{"formula": "Zr6AuSn2", "sg": "P31m", "xc": "HSE06", "density of states N(E) averaged over approximately E_F ± 0.4 eV [states/eV per atom]": 0.683}